First-principles data

Mg4TeO7 [R3] was studied in PET-OMAD-S (machine-learned potential), where its largest normal-mode wavenumber at the simulation cell's Brillouin-zone center equals 784.9 cm^-1.
Within HSE06+D3(BJ), HfSSe [P3m1] (-2.4% biaxial strain in the (0001) plane, other dimensions held) is found to have a calculated minimum direct energy gap of 1.627 eV, an energy difference ΔE with respect to the unstrained lattice of 15.28 meV/atom and a direction-averaged in-plane stress σ_ip (positive for tension) of -4.663 GPa.
HfZrS3Te [Cm] was studied in r²SCAN+D3(BJ), where its min. optical phonon freq. at Γ (imag. as negative) equals 64.70 cm^-1.
Within HISS, CdSnPAs [I212121] is found to have an effective mass of electrons of 0.07 m_e.